First-principles data

| compound | space group | system | theory | average nearest-neighbour interatomic distance [angstrom] | thickness excluding van der Waals radii [angstrom] | mean interlayer distance [angstrom] |
|---|---|---|---|---|---|---|
| In6TeSe2S3 | Cm | 2D form, 2 layers thick | PBE+D3(BJ) | 2.617 | 13.80 | 8.306 |